Computed values

[rev-vdW-DF2] α-cristobalite SiO2(101) with a single-silanol density of 4.9 nm⁻², band of the C-C stretch of CH bonded to two C and Hf (mixed with the rock of CH3 bonded to N; skeletal bend at Hf bonded to five C, two N and O; the lower in wavenumber of 2 such; one mode per cell) at the reacting site before the step O-Hf(C5H5)(NMe2)2* → O-HfH(C5H5)(NMe2)* + MeN=CH2 (earlier: HfCp(NMe2)3 binds at O-H and loses NMe2 as HNMe2), cell area 1.6 nm²: mean length of the stretching bonds = 1.421 Å
[rev-vdW-DF2] otherwise pristine 2×1-reconstructed silicon (001) surface, band of the Si-Cl stretch of Cl bonded to Si (mixed with the motion of the slab's own bonds; one mode per cell) at the reacting site before the step Cl* + H* → HCl(g) (at neighbouring atoms of two dimers in one row (Si-Cl and Ge-H)), cell area 2.4 nm²: mean length of the stretching bonds = 2.099 Å